First-principles data

Task: estimate the DFT-PBEsol result for orthorhombic GeSi4C (Imm2).
Answer: unit-cell parameter a 3.588 Å, lattice constant b 3.654 Å, lattice parameter c 15.56 Å, density 3.207 g/cc, mean distance to the closest neighbouring atom 2.179 Å and shortest interatomic distance 2.029 Å

Task: estimate the DFT-PBEsol result for monoclinic La2Pd2ZnSn (Pc).
Answer: unit-cell parameter a 5.946 Å, lattice constant b 5.867 Å and lattice parameter c 8.604 Å